First-principles data

1. La2Rh3Zn (space group P63/mmc), (10-10) slab, 14.5 Å thick: rev-vdW-DF2 (remark: doubtful: it includes the strain energy of another functional's geometry) surface energy per unit area 1.47 J m-2